Q: What does TASK give for MgCu2SiTe3S (Pc)?
A: The onset of strong absorption (10 per μm) is 2.600 eV, the reflectance at 589 nm is 25.63 %, the refractive index at 589 nm is 3.050, the extinction coefficient at 589 nm is 0.060, the refractive index at 193 nm is 2.392 and the extinction coefficient at 193 nm is 1.890.

Task: estimate the GW (G₀W₀@HSE06) result for Ca5Bi2O2 (P4/mmm).
Answer: onset of strong absorption (10 per μm) 2.630 eV, reflectance at 589 nm 24.44 %, refractive index at 589 nm 2.955, extinction coefficient at 589 nm 0.028, refractive index at 193 nm 1.425 and extinction coefficient at 193 nm 2.271

Q: What does SOGGA give for Sr2GeS3 (C2/c, #15)?
A: The onset of strong absorption (10 per μm) is 2.614 eV, the reflectance at 589 nm is 26.43 %, the refractive index at 589 nm is 3.116, the extinction coefficient at 589 nm is 0.000, the refractive index at 193 nm is 1.700 and the extinction coefficient at 193 nm is 1.525.

Task: estimate the HSE result for HgCd3S4 (Amm2, #38).
Answer: onset of strong absorption (10 per μm) 3.257 eV, reflectance at 589 nm 19.29 %, refractive index at 589 nm 2.546, extinction coefficient at 589 nm 0.206, refractive index at 193 nm 2.347 and extinction coefficient at 193 nm 1.157

Q: What does TASK give for RbAgSiCl6 (P312) (at 4 GPa)?
A: The onset of strong absorption (10 per μm) is 6.906 eV, the reflectance at 589 nm is 6.725 %, the refractive index at 589 nm is 1.700, the extinction coefficient at 589 nm is 0.000, the refractive index at 193 nm is 1.973 and the extinction coefficient at 193 nm is 0.072.

Task: estimate the HSE result for TiPbGeO5 (C2/c, #15) (at 8 GPa).
Answer: onset of strong absorption (10 per μm) 3.753 eV, reflectance at 589 nm 15.66 %, refractive index at 589 nm 2.310, extinction coefficient at 589 nm 0.000, refractive index at 193 nm 2.290 and extinction coefficient at 193 nm 0.918

Q: What does r²SCAN give for ZnN6 (C2)?
A: The onset of strong absorption (10 per μm) is 4.313 eV, the reflectance at 589 nm is 11.47 %, the refractive index at 589 nm is 2.024, the extinction coefficient at 589 nm is 0.000, the refractive index at 193 nm is 1.451 and the extinction coefficient at 193 nm is 2.257.

Task: estimate the rev-vdW-DF2 result for CO2 (P42/mnm) (at 8 GPa).
Answer: onset of strong absorption (10 per μm) 7.230 eV, reflectance at 589 nm 7.773 %, refractive index at 589 nm 1.773, extinction coefficient at 589 nm 0.000, refractive index at 193 nm 2.243 and extinction coefficient at 193 nm 0.000
When CO2 (solid, Pa-3) at ambient pressure is measured, the refractive index is 1.41 (at 589 nm).

Task: estimate the GGA-PBEsol result for InLaBi2O6 (R3, #146).
Answer: onset of strong absorption (10 per μm) 3.112 eV, reflectance at 589 nm 21.45 %, refractive index at 589 nm 2.726, extinction coefficient at 589 nm 0.000, refractive index at 193 nm 1.972 and extinction coefficient at 193 nm 1.478

Q: What does r²SCAN+D3(BJ) give for WSCl4 (P-1)?
A: The onset of strong absorption (10 per μm) is 2.375 eV, the reflectance at 589 nm is 23.92 %, the refractive index at 589 nm is 2.910, the extinction coefficient at 589 nm is 0.103, the refractive index at 193 nm is 1.907 and the extinction coefficient at 193 nm is 1.014.

Q: What does RS-DDH give for calcite-type GaBO3 (R-3c, #167) (on the lattice of IrBO3)?
A: The onset of strong absorption (10 per μm) is 8.012 eV, the reflectance at 589 nm is 7.461 %, the refractive index at 589 nm is 1.752, the extinction coefficient at 589 nm is 0.000, the refractive index at 193 nm is 1.992 and the extinction coefficient at 193 nm is 0.054.

Q: What does HSE give for Pb4GeS5 (I4) (-1.6% biaxial strain in the (001) plane)?
A: The onset of strong absorption (10 per μm) is 1.820 eV, the reflectance at 589 nm is 42.38 %, the refractive index at 589 nm is 4.576, the extinction coefficient at 589 nm is 0.822, the refractive index at 193 nm is 1.061 and the extinction coefficient at 193 nm is 1.946.

Task: estimate the r²SCAN result for Al4CO4 (Cmc2_1, #36) (+6.75% shear strain between [010] and [100]).
Answer: onset of strong absorption (10 per μm) 5.522 eV, reflectance at 589 nm 8.395 %, refractive index at 589 nm 1.816, extinction coefficient at 589 nm 0.000, refractive index at 193 nm 2.287 and extinction coefficient at 193 nm 0.393
In the lab, unstrained Al4CO4 (orthorhombic) shows a refractive index of 1.985 (at 589 nm, least principal value).

Task: estimate the r²SCAN result for Cd4SSeTe2 (I-42m).
Answer: onset of strong absorption (10 per μm) 2.707 eV, reflectance at 589 nm 22.83 %, refractive index at 589 nm 2.803, extinction coefficient at 589 nm 0.258, refractive index at 193 nm 1.929 and extinction coefficient at 193 nm 1.853

Q: What does r²SCAN give for GaAl3N4 (Pm-3m, #221)?
A: The onset of strong absorption (10 per μm) is 6.068 eV, the reflectance at 589 nm is 15.71 %, the refractive index at 589 nm is 2.313, the extinction coefficient at 589 nm is 0.000, the refractive index at 193 nm is 3.089 and the extinction coefficient at 193 nm is 0.278.

Task: estimate the HSE result for TaNaF6 (R-3m, #166).
Answer: onset of strong absorption (10 per μm) 8.657 eV, reflectance at 589 nm 2.718 %, refractive index at 589 nm 1.395, extinction coefficient at 589 nm 0.000, refractive index at 193 nm 1.517 and extinction coefficient at 193 nm 0.000